DFT results

## Na4GeO4 (space group P-421c)
r2SCAN results
density: 3.30 g/cm3
energy relative to the most stable decomposition products: 42 meV per atom
atomization energy per atom: 4.00 eV per atom

## CuCdBS3 (space group P21)
HSEsol results
net magnetic moment μ: 0.00 Bohr magnetons per atom

## PaFe4P12 (space group Im-3)
r2SCAN results
average volume per atom: 13.7 Å3/atom

## Ba2PdO2Cl2 (space group I4/mmm)
r²SCAN+rVV10 results
net magnetic moment μ: 0.00 Bohr magnetons per atom

## Na2BiAuO4 (space group P-1)
r2SCAN results
calculated E_g: 1.54 eV

## hexagonal Na3P (space group P63/mmc)
PBE results
density: 1.75 g/cm3
energy relative to the most stable decomposition products: -124 meV per atom
atomization energy per atom: 2.04 eV per atom
experiment: density 1.74 g/cm³ (hexagonal, calculated density)

## La2Mn2Si2C (space group C2/m)
PBE results
average volume per atom: 18.2 Å3/atom

## LiB2C2 (space group Pbcn)
r2SCAN results
contribution of carbon p states to the DOS at the Fermi energy: 0.181 per eV per atom of any kind